Calculated properties

| Crystal | System | Theory | Remark | Areal density of contacts from the film's Hf to the electrode's Si [per nm²] | Shortest length of contacts from the film's Hf to the electrode's Si [Å] | Mean length of contacts from the film's Hf to the electrode's Si [Å] | Areal density of contacts from the film's Zr to the electrode's Si [per nm²] | Shortest length of contacts from the film's Zr to the electrode's Si [Å] | Mean length of contacts from the film's Zr to the electrode's Si [Å] |
|---|---|---|---|---|---|---|---|---|---|
| metal-ferroelectric-metal stack of (001)-oriented Pca2_1 Hf<sub>0.5</sub>Zr<sub>0.5</sub>O<sub>2</sub> and Si-terminated CoSi<sub>2</sub>(001) at zero bias | 8 cation planes thick, ordered alloy, fluorite-type CoSi2 strained to fit the film, abrupt single-domain model, polarization counted from cubic fluorite, with 1 O removed for each outermost cation at its top interface, polarized away from the top interface, at the interface that the polarization points away from | r²SCAN+rVV10 | not checked against measurements; the electrode is strained by up to 5.1% | 15.1 | 2.88 | 2.94 | 15.1 | 2.90 | 2.94 |